Relaxed structures from a DFT study of Co on Ge's site at the Lomer edge dislocation in Ge (Fd-3m)

They can include metastable forms and reference structures, such as a clean host or a free molecule. Learned potentials proposed many of the starting structures, and made any amorphous part.

The defect in the dipole's cell (CoGe559, net moment 3 μB), relaxed in r2SCAN:
560
Lattice="19.962 -20.1924 -2.0262 19.9653 20.1924 1.9898 0 0 16.0607" pbc="T T T"
Ge 30.611 -4.716 -0.16
Ge 34.8 -4.943 -0.052
Ge 27.818 -0.577 -0.079
Ge 33.411 -0.577 -0.084
Ge 20.052 -18.036 -0.021
Ge 22.155 -16.591 -0.023
Ge 18.176 -16.546 -0.019
Ge 20.503 -12.268 -0.022
Ge 24.509 -12.268 -0.025
Ge 16.601 -12.21 -0.019
Ge 12.662 -12.087 -0.015
Ge 10.646 -10.768 -0.009
Ge 14.672 -10.768 -0.016
Ge 18.573 -10.79 -0.02
Ge 22.509 -10.814 -0.026
Ge 26.573 -10.839 -0.028
Ge 8.639 -6.779 -0.006
Ge 12.638 -6.778 -0.012
Ge 16.522 -6.61 -0.017
Ge 20.404 -6.483 -0.025
Ge 24.447 -6.434 -0.03
Ge 28.595 -6.283 -0.024
Ge 32.628 -6.285 -0.024
Ge 10.64 -5.484 -0.008
Ge 6.772 -5.273 -0.006
Ge 14.509 -5.271 -0.011
Ge 18.362 -5.054 -0.02
Ge 22.348 -5.024 -0.027
Ge 26.421 -4.941 -0.046
Ge 9.392 -1.318 -0.009
Ge 11.885 -1.319 -0.007
Ge 5.634 -0.826 -0.003
Ge 15.643 -0.824 -0.016
Ge 1.604 -0.746 -0.002
Ge 19.681 -0.744 -0.02
Ge 23.732 -0.686 -0.028
Ge 37.49 -0.687 -0.041
Ge 30.615 -3.262 1.931
Ge 19.679 -19.444 1.987
Ge 22.342 -15.158 1.985
Ge 18.368 -15.13 1.987
Ge 20.403 -13.695 1.986
Ge 24.428 -13.736 1.982
Ge 16.528 -13.58 1.99
Ge 10.64 -9.431 1.997
Ge 14.667 -9.427 1.991
Ge 18.573 -9.395 1.987
Ge 22.514 -9.361 1.981
Ge 26.58 -9.338 1.982
Ge 30.609 -9.326 1.978
Ge 8.625 -8.111 2.002
Ge 12.661 -8.11 1.996
Ge 16.598 -7.981 1.991
Ge 20.501 -7.912 1.984
Ge 24.513 -7.908 1.977
Ge 28.583 -7.816 1.969
Ge 10.638 -4.181 1.999
Ge 6.861 -3.91 2.002
Ge 14.415 -3.91 1.995
Ge 18.169 -3.637 1.985
Ge 22.164 -3.589 1.98
Ge 26.29 -3.484 1.967
Ge 34.934 -3.488 1.964
Ge 8.865 -2.608 1.998
Ge 12.412 -2.608 2.001
Ge 5.184 -2.224 2.004
Ge 16.095 -2.221 1.993
Ge 20.055 -2.152 1.989
Ge 24.088 -2.105 1.981
Ge 37.135 -2.107 1.966
Ge 28.261 -1.954 1.959
Ge 32.966 -1.955 1.954
Ge 8.274 1.969 2.002
Ge 13.008 1.968 1.996
Ge 4.108 2.111 2.005
Ge 17.177 2.109 1.993
Ge 21.202 2.153 1.988
Ge 25.153 2.219 1.981
Ge 36.074 2.223 1.968
Ge 28.842 2.597 1.964
Ge 32.389 2.598 1.968
Ge 10.639 3.242 1.998
Ge 6.303 3.496 2.001
Ge 14.979 3.493 1.997
Ge 19.098 3.596 1.995
Ge 23.086 3.641 1.993
Ge 26.841 3.903 1.982
Ge 34.39 3.905 1.974
Ge 30.616 4.173 1.975
Ge 8.624 7.835 1.999
Ge 12.666 7.833 1.997
Ge 16.743 7.92 1.996
Ge 20.751 7.918 1.992
Ge 24.653 7.978 1.986
Ge 28.591 8.103 1.981
Ge 10.645 9.348 1.993
Ge 14.679 9.349 1.995
Ge 18.743 9.372 1.994
Ge 22.681 9.396 1.989
Ge 26.584 9.422 1.987
Ge 24.725 13.579 1.987
Ge 20.847 13.702 1.992
Ge 16.811 13.753 1.993
Ge 22.888 15.132 1.989
Ge 18.908 15.162 1.989
Ge 20.05 -18.037 3.995
Ge 22.153 -16.592 3.992
Ge 18.173 -16.548 3.994
Ge 20.503 -12.268 3.993
Ge 24.508 -12.27 3.991
Ge 16.6 -12.209 3.997
Ge 12.661 -12.089 4.001
Ge 10.646 -10.768 4.006
Ge 14.671 -10.769 3.999
Ge 18.573 -10.79 3.996
Ge 22.509 -10.814 3.99
Ge 26.572 -10.843 3.988
Ge 8.639 -6.779 4.009
Ge 12.639 -6.778 4.003
Ge 16.522 -6.61 3.998
Ge 20.405 -6.484 3.99
Ge 24.442 -6.442 3.986
Ge 28.568 -6.301 3.982
Ge 32.655 -6.304 3.98
Ge 10.639 -5.484 4.007
Ge 6.771 -5.273 4.009
Ge 14.51 -5.271 4.004
Ge 18.363 -5.054 3.995
Ge 22.348 -5.024 3.989
Ge 26.413 -4.943 3.981
Ge 34.809 -4.947 3.976
Ge 30.612 -4.759 3.971
Ge 9.391 -1.318 4.006
Ge 11.885 -1.319 4.008
Ge 5.632 -0.826 4.012
Ge 15.644 -0.825 3.999
Ge 1.601 -0.747 4.013
Ge 19.683 -0.745 3.995
Ge 23.734 -0.69 3.988
Ge 37.488 -0.691 3.976
Ge 27.84 -0.555 3.977
Ge 33.388 -0.556 3.972
Ge 7.861 0.552 4.009
Ge 13.417 0.551 4.004
Ge 3.757 0.692 4.012
Ge 17.526 0.691 4.001
Ge 21.577 0.747 3.997
Ge 25.616 0.829 3.991
Ge 35.614 0.829 3.977
Ge 29.369 1.32 3.981
Ge 31.863 1.319 3.984
Ge 10.643 4.778 4.006
Ge 6.439 4.959 4.008
Ge 14.847 4.956 4.004
Ge 18.91 5.03 4.002
Ge 22.888 5.056 3.998
Ge 26.743 5.266 3.987
Ge 34.482 5.269 3.98
Ge 30.613 5.476 3.982
Ge 8.593 6.314 4.005
Ge 12.692 6.312 4.004
Ge 16.821 6.451 4.004
Ge 20.851 6.491 4.002
Ge 24.731 6.607 3.995
Ge 28.615 6.772 3.99
Ge 32.614 6.773 3.983
Ge 18.741 10.825 4.001
Ge 22.679 10.792 3.997
Ge 26.581 10.763 3.994
Ge 14.676 10.851 4.006
Ge 24.654 12.207 3.995
Ge 16.742 12.279 3.997
Ge 20.752 12.273 3.998
Ge 12.673 12.374 3.993
Ge 19.09 16.597 3.997
Ge 23.075 16.55 3.997
Ge 21.198 18.038 3.995
Ge 19.678 -19.444 6.003
Ge 22.34 -15.159 6
Ge 18.367 -15.131 6.002
Ge 20.402 -13.696 6
Ge 24.427 -13.738 5.997
Ge 16.528 -13.58 6.005
Ge 10.64 -9.431 6.013
Ge 14.667 -9.427 6.006
Ge 18.573 -9.395 6.003
Ge 22.513 -9.362 5.997
Ge 26.579 -9.337 5.996
Ge 30.609 -9.329 5.994
Ge 8.624 -8.111 6.017
Ge 12.66 -8.11 6.012
Ge 16.599 -7.981 6.006
Ge 20.502 -7.912 6
Ge 24.512 -7.908 5.997
Ge 28.587 -7.814 5.995
Ge 10.638 -4.181 6.014
Ge 6.861 -3.91 6.017
Ge 14.415 -3.91 6.01
Ge 18.17 -3.637 6.001
Ge 22.164 -3.592 5.997
Ge 26.283 -3.488 5.995
Ge 34.941 -3.493 5.991
Ge 30.615 -3.24 5.994
Ge 8.865 -2.608 6.014
Ge 12.412 -2.608 6.016
Ge 5.184 -2.224 6.019
Ge 16.095 -2.221 6.008
Ge 20.056 -2.152 6.005
Ge 24.085 -2.103 6.001
Ge 37.138 -2.105 5.987
Ge 28.252 -1.958 5.996
Ge 32.975 -1.959 5.991
Ge 8.273 1.968 6.017
Ge 13.008 1.968 6.011
Ge 4.107 2.11 6.02
Ge 17.177 2.108 6.008
Ge 21.203 2.152 6.004
Ge 25.159 2.219 6
Ge 36.067 2.222 5.987
Ge 28.842 2.604 5.99
Ge 32.389 2.605 5.995
Ge 10.639 3.24 6.013
Ge 6.303 3.495 6.015
Ge 14.98 3.492 6.012
Ge 19.099 3.595 6.01
Ge 23.088 3.639 6.007
Ge 26.841 3.908 5.998
Ge 34.391 3.91 5.99
Ge 30.616 4.18 5.994
Ge 8.623 7.832 6.014
Ge 12.667 7.83 6.013
Ge 16.744 7.918 6.012
Ge 20.75 7.918 6.008
Ge 24.654 7.978 6.002
Ge 28.592 8.102 5.997
Ge 10.645 9.343 6.01
Ge 14.68 9.346 6.011
Ge 18.743 9.371 6.009
Ge 22.681 9.396 6.004
Ge 26.585 9.421 6.002
Ge 24.724 13.579 6.002
Ge 16.816 13.744 6.008
Ge 20.847 13.701 6.007
Ge 22.887 15.132 6.004
Ge 18.908 15.163 6.005
Ge 20.051 -18.037 8.012
Ge 22.153 -16.592 8.007
Ge 18.175 -16.547 8.008
Ge 20.502 -12.269 8.008
Ge 24.508 -12.27 8.004
Ge 16.6 -12.21 8.013
Ge 12.662 -12.087 8.017
Ge 10.646 -10.769 8.022
Ge 14.672 -10.768 8.014
Ge 18.573 -10.79 8.011
Ge 22.509 -10.815 8.006
Ge 26.571 -10.843 8.003
Ge 8.639 -6.779 8.024
Ge 12.639 -6.778 8.018
Ge 16.522 -6.61 8.013
Ge 20.405 -6.484 8.006
Ge 24.442 -6.442 8.005
Ge 28.568 -6.302 8.008
Ge 32.655 -6.304 8.006
Ge 10.639 -5.484 8.022
Ge 6.771 -5.273 8.024
Ge 14.51 -5.271 8.019
Ge 18.363 -5.054 8.011
Ge 22.348 -5.024 8.008
Ge 26.412 -4.943 8.011
Ge 34.809 -4.946 8.006
Ge 30.611 -4.759 8.016
Ge 9.391 -1.318 8.021
Ge 11.885 -1.319 8.024
Ge 5.632 -0.826 8.027
Ge 15.644 -0.825 8.015
Ge 1.601 -0.748 8.029
Ge 19.683 -0.745 8.011
Ge 23.734 -0.69 8.01
Ge 37.488 -0.692 7.998
Ge 27.84 -0.555 8.015
Ge 33.388 -0.556 8.009
Ge 7.861 0.551 8.024
Ge 13.417 0.551 8.019
Ge 3.757 0.692 8.027
Ge 17.526 0.691 8.016
Ge 21.577 0.747 8.014
Ge 25.616 0.828 8.011
Ge 35.614 0.829 7.997
Ge 29.369 1.32 8.002
Ge 31.863 1.319 8.005
Ge 10.642 4.776 8.021
Ge 6.438 4.958 8.023
Ge 14.848 4.955 8.019
Ge 18.91 5.029 8.017
Ge 22.887 5.056 8.013
Ge 26.742 5.266 8.007
Ge 34.482 5.269 8
Ge 30.613 5.476 8.005
Ge 8.593 6.311 8.021
Ge 12.692 6.31 8.02
Ge 16.822 6.449 8.019
Ge 20.851 6.49 8.015
Ge 24.731 6.607 8.01
Ge 28.615 6.772 8.007
Ge 32.613 6.773 8
Ge 18.741 10.823 8.017
Ge 22.679 10.791 8.012
Ge 26.581 10.762 8.009
Ge 14.677 10.851 8.019
Ge 24.653 12.207 8.01
Ge 16.743 12.279 8.017
Ge 20.751 12.273 8.014
Ge 12.669 12.376 8.019
Ge 23.075 16.55 8.013
Ge 19.091 16.595 8.015
Ge 21.197 18.037 8.011
Ge 19.679 -19.445 10.018
Ge 22.341 -15.158 10.016
Ge 18.367 -15.132 10.018
Ge 20.402 -13.696 10.015
Ge 24.428 -13.736 10.012
Ge 16.527 -13.582 10.021
Ge 10.64 -9.431 10.028
Ge 14.667 -9.426 10.021
Ge 18.573 -9.395 10.018
Ge 22.513 -9.361 10.013
Ge 26.579 -9.338 10.009
Ge 30.608 -9.326 10.01
Ge 8.624 -8.111 10.033
Ge 12.66 -8.11 10.027
Ge 16.598 -7.981 10.022
Ge 20.501 -7.912 10.016
Ge 24.512 -7.909 10.016
Ge 28.582 -7.817 10.021
Ge 10.638 -4.181 10.029
Ge 6.861 -3.91 10.032
Ge 14.415 -3.909 10.025
Ge 18.17 -3.637 10.016
Ge 22.164 -3.589 10.015
Ge 26.291 -3.484 10.022
Ge 34.935 -3.488 10.019
Ge 8.865 -2.608 10.029
Ge 12.412 -2.608 10.032
Ge 5.184 -2.224 10.035
Ge 16.095 -2.221 10.024
Ge 20.055 -2.152 10.02
Ge 24.088 -2.104 10.021
Ge 37.135 -2.107 10.007
Ge 28.262 -1.954 10.033
Ge 32.966 -1.955 10.028
Ge 8.273 1.968 10.032
Ge 13.007 1.968 10.026
Ge 4.107 2.11 10.035
Ge 17.177 2.108 10.023
Ge 21.201 2.152 10.02
Ge 25.153 2.219 10.019
Ge 36.073 2.222 10.007
Ge 28.842 2.597 10.018
Ge 32.389 2.598 10.022
Ge 10.639 3.24 10.029
Ge 6.303 3.495 10.031
Ge 14.979 3.492 10.027
Ge 19.098 3.595 10.025
Ge 23.085 3.64 10.021
Ge 26.841 3.903 10.015
Ge 34.39 3.905 10.006
Ge 30.616 4.173 10.013
Ge 8.623 7.831 10.029
Ge 12.667 7.83 10.027
Ge 16.744 7.917 10.025
Ge 20.751 7.917 10.023
Ge 24.653 7.978 10.017
Ge 28.59 8.103 10.013
Ge 10.644 9.343 10.03
Ge 14.68 9.346 10.027
Ge 18.743 9.371 10.025
Ge 22.681 9.396 10.02
Ge 26.584 9.421 10.018
Ge 24.724 13.579 10.017
Ge 16.816 13.744 10.027
Ge 20.847 13.701 10.023
Ge 22.887 15.132 10.02
Ge 18.908 15.163 10.024
Ge 30.616 -3.263 10.056
Ge 20.051 -18.036 12.026
Ge 22.154 -16.592 12.022
Ge 18.172 -16.549 12.025
Ge 20.503 -12.269 12.024
Ge 24.509 -12.268 12.02
Ge 16.601 -12.21 12.028
Ge 12.662 -12.088 12.031
Ge 10.646 -10.769 12.036
Ge 14.672 -10.768 12.029
Ge 18.573 -10.79 12.026
Ge 22.509 -10.815 12.021
Ge 26.572 -10.84 12.019
Ge 8.639 -6.779 12.039
Ge 12.638 -6.778 12.033
Ge 16.522 -6.609 12.028
Ge 20.404 -6.483 12.021
Ge 24.447 -6.434 12.02
Ge 28.595 -6.283 12.012
Ge 32.627 -6.285 12.011
Ge 10.639 -5.484 12.038
Ge 6.772 -5.273 12.04
Ge 14.509 -5.271 12.034
Ge 18.362 -5.054 12.026
Ge 22.348 -5.025 12.024
Ge 26.421 -4.941 12.038
Ge 34.8 -4.944 12.034
Ge 9.392 -1.318 12.037
Ge 11.885 -1.319 12.039
Ge 5.633 -0.826 12.043
Ge 15.643 -0.825 12.03
Ge 1.603 -0.746 12.045
Ge 19.681 -0.744 12.026
Ge 23.731 -0.685 12.026
Ge 37.49 -0.688 12.014
Ge 7.861 0.552 12.04
Ge 13.416 0.552 12.034
Ge 3.758 0.692 12.043
Ge 17.524 0.691 12.032
Ge 21.576 0.746 12.029
Ge 25.62 0.826 12.021
Ge 35.611 0.827 12.007
Ge 29.365 1.292 12.018
Ge 31.868 1.292 12.021
Ge 10.643 4.778 12.036
Ge 6.439 4.959 12.039
Ge 14.847 4.956 12.034
Ge 18.909 5.03 12.032
Ge 22.888 5.054 12.029
Ge 26.742 5.263 12.021
Ge 34.482 5.266 12.015
Ge 30.613 5.478 12.018
Ge 8.593 6.313 12.038
Ge 12.692 6.311 12.036
Ge 16.82 6.451 12.034
Ge 20.851 6.489 12.031
Ge 24.731 6.606 12.026
Ge 28.613 6.771 12.022
Ge 32.615 6.772 12.014
Ge 18.741 10.825 12.033
Ge 22.679 10.791 12.027
Ge 26.58 10.763 12.024
Ge 14.676 10.851 12.032
Ge 24.653 12.207 12.025
Ge 16.742 12.279 12.037
Ge 20.751 12.273 12.03
Ge 12.672 12.374 12.045
Ge 19.091 16.597 12.033
Ge 23.075 16.55 12.028
Ge 21.197 18.038 12.027
Ge 30.611 -4.715 12.147
Ge 27.818 -0.577 12.07
Ge 33.41 -0.577 12.066
Ge 19.68 -19.445 14.033
Ge 22.342 -15.157 14.03
Ge 18.367 -15.132 14.032
Ge 20.403 -13.696 14.031
Ge 24.429 -13.735 14.028
Ge 16.528 -13.582 14.035
Ge 10.64 -9.431 14.043
Ge 14.667 -9.427 14.036
Ge 18.573 -9.395 14.033
Ge 22.515 -9.36 14.027
Ge 26.583 -9.333 14.026
Ge 30.609 -9.315 14.025
Ge 8.624 -8.111 14.047
Ge 12.66 -8.11 14.042
Ge 16.598 -7.981 14.037
Ge 20.501 -7.912 14.03
Ge 24.513 -7.907 14.027
Ge 28.582 -7.803 14.025
Ge 10.638 -4.181 14.045
Ge 6.862 -3.91 14.047
Ge 14.414 -3.909 14.041
Ge 18.167 -3.636 14.031
Ge 22.159 -3.586 14.027
Ge 26.305 -3.437 14.025
Ge 34.919 -3.44 14.022
Co 30.615 -3.214 14.024
Ge 8.865 -2.608 14.044
Ge 12.412 -2.608 14.047
Ge 16.093 -2.221 14.039
Ge 20.052 -2.152 14.035
Ge 24.086 -2.111 14.03
Ge 37.137 -2.113 14.017
Ge 28.362 -2.025 14.027
Ge 32.864 -2.025 14.022
Ge 8.274 1.969 14.047
Ge 13.007 1.969 14.042
Ge 17.176 2.109 14.038
Ge 21.202 2.153 14.034
Ge 25.154 2.215 14.03
Ge 36.072 2.218 14.018
Ge 28.846 2.595 14.021
Ge 32.385 2.596 14.025
Ge 10.639 3.241 14.044
Ge 6.303 3.496 14.046
Ge 14.979 3.493 14.043
Ge 19.098 3.595 14.041
Ge 23.089 3.638 14.037
Ge 26.843 3.899 14.029
Ge 34.389 3.901 14.021
Ge 30.616 4.174 14.024
Ge 8.624 7.835 14.044
Ge 12.666 7.833 14.043
Ge 16.743 7.92 14.041
Ge 20.75 7.918 14.038
Ge 24.653 7.978 14.032
Ge 28.59 8.103 14.028
Ge 10.644 9.347 14.048
Ge 14.678 9.35 14.042
Ge 18.743 9.372 14.041
Ge 22.681 9.396 14.035
Ge 26.584 9.421 14.033
Ge 24.725 13.579 14.032
Ge 20.847 13.702 14.038
Ge 16.811 13.753 14.043
Ge 22.888 15.132 14.036
Ge 18.908 15.163 14.04
Ge 5.186 -2.223 14.05
Ge 4.108 2.111 14.05
Ge 13.416 0.552 16.05
Ge 17.525 0.691 16.047
Ge 21.576 0.746 16.043
Ge 25.62 0.826 16.042
Ge 35.611 0.828 16.028
Ge 29.365 1.292 16.025
Ge 31.868 1.292 16.028
Ge 14.847 4.957 16.049
Ge 18.909 5.03 16.046
Ge 22.888 5.055 16.043
Ge 26.742 5.263 16.033
Ge 34.482 5.266 16.027
Ge 30.613 5.478 16.03
Ge 16.82 6.452 16.049
Ge 20.851 6.49 16.047
Ge 24.732 6.606 16.04
Ge 28.614 6.771 16.036
Ge 32.615 6.772 16.029
Ge 18.74 10.826 16.048
Ge 22.679 10.792 16.042
Ge 26.58 10.763 16.039
Ge 14.672 10.856 16.05
Ge 24.653 12.207 16.04
Ge 16.741 12.28 16.048
Ge 20.751 12.274 16.044
Ge 12.673 12.388 16.05
Ge 19.095 16.601 16.045
Ge 23.078 16.551 16.043
Ge 21.201 18.037 16.041
Ge 7.862 0.552 16.055
Ge 3.759 0.692 16.058
Ge 10.643 4.779 16.051
Ge 6.44 4.959 16.054
Ge 8.593 6.314 16.052
Ge 12.692 6.312 16.05
